crystal, symmetry, theory, result
AuBa2P3, P21/c, r²SCAN+rVV10, number of 5p electrons per barium atom in filled states 6.0; occupied Ba 5p band centre relative to the VBM -13.66 eV; number of 5d electrons per gold atom in filled states 9.6; occupied Au 5d band centre relative to the VBM -5.19 eV; number of 3p electrons per phosphorus atom in filled states 4.1; occupied P 3p band centre relative to the VBM -3.33 eV
Br5K2ORe, I4mm, r²SCAN+rVV10, number of 3p electrons per potassium atom in filled states 6.0; occupied K 3p band centre relative to the VBM -13.53 eV; number of 5d electrons per rhenium atom in filled states 4.9; occupied Re 5d band centre relative to the VBM -3.94 eV; number of 2p electrons per oxygen atom in filled states 4.4; occupied O 2p band centre relative to the VBM -5.66 eV
CaCuScTe3, P21/m, r²SCAN+rVV10, number of 5p electrons per tellurium atom in filled states 4.9; occupied Te 5p band centre relative to the VBM -2.93 eV
Ti6Zn7, R-3m, r2SCAN, number of 3d electrons per titanium atom in filled states 3.1; centroid of the occupied Ti 3d PDOS (E_F = 0) -1.11 eV; number of 3d electrons per zinc atom in filled states 9.9; centroid of the occupied Zn 3d PDOS (E_F = 0) -7.40 eV
C2InNb4P, P-6m2, r2SCAN, number of 4d electrons per niobium atom in filled states 4.1; centroid of the occupied Nb 4d PDOS (E_F = 0) -3.51 eV; number of 5s electrons per indium atom in filled states 1.1; centroid of the occupied In 5s PDOS (E_F = 0) -5.96 eV; number of 5p electrons per indium atom in filled states 2.1; centroid of the occupied In 5p PDOS (E_F = 0) -3.19 eV
MgPtRhSn, I-4m2, r2SCAN, number of 4d electrons per rhodium atom in filled states 8.7; centroid of the occupied Rh 4d PDOS (E_F = 0) -2.61 eV; number of 5d electrons per platinum atom in filled states 9.2; centroid of the occupied Pt 5d PDOS (E_F = 0) -4.01 eV; number of 5s electrons per tin atom in filled states 1.4; centroid of the occupied Sn 5s PDOS (E_F = 0) -8.85 eV
AgVZr, P4/nmm, r2SCAN, number of 4d electrons per zirconium atom in filled states 3.2; centroid of the occupied Zr 4d PDOS (E_F = 0) -1.58 eV; number of 3d electrons per vanadium atom in filled states 3.9; centroid of the occupied V 3d PDOS (E_F = 0) -1.54 eV; number of 4d electrons per silver atom in filled states 9.8; centroid of the occupied Ag 4d PDOS (E_F = 0) -4.99 eV
FeGe2O4, P4122, r²SCAN+U, number of 3d electrons per iron atom in filled states 6.2; occupied Fe 3d band centre relative to the VBM -3.53 eV; number of 4s electrons per germanium atom in filled states 1.2; occupied Ge 4s band centre relative to the VBM -6.58 eV; number of 4p electrons per germanium atom in filled states 1.0; occupied Ge 4p band centre relative to the VBM -5.45 eV
ZnZr2, Cmcm, r2SCAN, number of 4d electrons per zirconium atom in filled states 3.3; centroid of the occupied Zr 4d PDOS (E_F = 0) -1.41 eV; number of 3d electrons per zinc atom in filled states 9.9; centroid of the occupied Zn 3d PDOS (E_F = 0) -7.03 eV
Ga3La2SiZn4, P-4m2, r2SCAN, number of 4s electrons per gallium atom in filled states 1.4; centroid of the occupied Ga 4s PDOS (E_F = 0) -6.54 eV; number of 4p electrons per gallium atom in filled states 2.8; centroid of the occupied Ga 4p PDOS (E_F = 0) -2.69 eV; number of 3p electrons per silicon atom in filled states 3.1; centroid of the occupied Si 3p PDOS (E_F = 0) -3.34 eV
Sc4Ag2In5, P2/m, r2SCAN, number of 3d electrons per scandium atom in filled states 1.8; centroid of the occupied Sc 3d PDOS (E_F = 0) -1.59 eV; number of 4d electrons per silver atom in filled states 9.7; centroid of the occupied Ag 4d PDOS (E_F = 0) -5.43 eV; number of 5s electrons per indium atom in filled states 1.2; centroid of the occupied In 5s PDOS (E_F = 0) -5.72 eV
AmF8Na3, I4/mmm, r2SCAN, number of 6d electrons per americium atom in filled states 1.2; occupied Am 6d band centre relative to the VBM -3.44 eV; number of 5f electrons per americium atom in filled states 5.5; occupied Am 5f band centre relative to the VBM -1.86 eV; number of 2p electrons per fluorine atom in filled states 5.5; occupied F 2p band centre relative to the VBM -2.20 eV
O16P4SbV3, Pm, r²SCAN+U, number of 3p electrons per phosphorus atom in filled states 1.0; occupied P 3p band centre relative to the VBM -6.84 eV; number of 2p electrons per oxygen atom in filled states 5.0; occupied O 2p band centre relative to the VBM -4.67 eV
Ag3GaSe3, P21/c, r2SCAN, number of 4d electrons per silver atom in filled states 9.9; occupied Ag 4d band centre relative to the VBM -3.53 eV; number of 4s electrons per gallium atom in filled states 1.0; occupied Ga 4s band centre relative to the VBM -7.33 eV; number of 4p electrons per gallium atom in filled states 1.8; number of 4p electrons per selenium atom in filled states 4.7
TlCeAuSe3, Cmcm, r²SCAN+rVV10, number of 5d electrons per gold atom in filled states 9.5; occupied Au 5d band centre relative to the VBM -3.87 eV; number of 4p electrons per selenium atom in filled states 4.4; occupied Se 4p band centre relative to the VBM -2.39 eV
CoSi(BO3)2, R-3, r²SCAN+U, number of 3d electrons per cobalt atom in filled states 7.2; occupied Co 3d band centre relative to the VBM -2.11 eV; number of 3p electrons per silicon atom in filled states 1.0; occupied Si 3p band centre relative to the VBM -6.46 eV; number of 2p electrons per boron atom in filled states 1.0; occupied B 2p band centre relative to the VBM -5.51 eV
BaSrZn2, P4/mmm, r2SCAN, number of 5p electrons per barium atom in filled states 6.0; centroid of the occupied Ba 5p PDOS (E_F = 0) -14.04 eV; number of 3d electrons per zinc atom in filled states 10; centroid of the occupied Zn 3d PDOS (E_F = 0) -7.20 eV
TcTiW, Cmcm, r2SCAN, number of 3d electrons per titanium atom in filled states 2.8; centroid of the occupied Ti 3d PDOS (E_F = 0) -1.98 eV; number of 5d electrons per tungsten atom in filled states 5.0; centroid of the occupied W 5d PDOS (E_F = 0) -2.80 eV; number of 4d electrons per technetium atom in filled states 6.2; centroid of the occupied Tc 4d PDOS (E_F = 0) -2.36 eV
Hg2I6LiTl, R-3, r²SCAN+rVV10, number of 6s electrons per thallium atom in filled states 2.0; occupied Tl 6s band centre relative to the VBM -3.77 eV; number of 6p electrons per thallium atom in filled states 1.0; number of 5d electrons per mercury atom in filled states 10; occupied Hg 5d band centre relative to the VBM -6.43 eV; number of 5p electrons per iodine atom in filled states 5.4
NaMnZrS3, Cmcm, r2SCAN, number of 3d electrons per manganese atom in filled states 5.5; centroid of the occupied Mn 3d PDOS (E_F = 0) -3.26 eV; number of 4d electrons per zirconium atom in filled states 2.9; number of 3p electrons per sulfur atom in filled states 4.8; centroid of the occupied S 3p PDOS (E_F = 0) -4.20 eV
Co5MnO12, C2/m, r²SCAN+U+rVV10, number of 3d electrons per cobalt atom in filled states 6.9; occupied Co 3d band centre relative to the VBM -3.56 eV; number of 3d electrons per manganese atom in filled states 4.8; occupied Mn 3d band centre relative to the VBM -3.78 eV; number of 2p electrons per oxygen atom in filled states 4.8; occupied O 2p band centre relative to the VBM -3.01 eV
AuSr2Zn3, Fmmm, r2SCAN, number of 5d electrons per gold atom in filled states 9.8; centroid of the occupied Au 5d PDOS (E_F = 0) -4.70 eV; number of 3d electrons per zinc atom in filled states 10; centroid of the occupied Zn 3d PDOS (E_F = 0) -7.44 eV
NbPPd, Pnma, r2SCAN, number of 4d electrons per niobium atom in filled states 4.4; centroid of the occupied Nb 4d PDOS (E_F = 0) -2.98 eV; number of 4d electrons per palladium atom in filled states 9.0; centroid of the occupied Pd 4d PDOS (E_F = 0) -4.45 eV; number of 3p electrons per phosphorus atom in filled states 3.6; centroid of the occupied P 3p PDOS (E_F = 0) -5.39 eV
Ba4PtRh, P21/c, r2SCAN, number of 5p electrons per barium atom in filled states 6.0; centroid of the occupied Ba 5p PDOS (E_F = 0) -13.84 eV; number of 4d electrons per rhodium atom in filled states 9.1; centroid of the occupied Rh 4d PDOS (E_F = 0) -1.47 eV; number of 5d electrons per platinum atom in filled states 9.5; centroid of the occupied Pt 5d PDOS (E_F = 0) -2.72 eV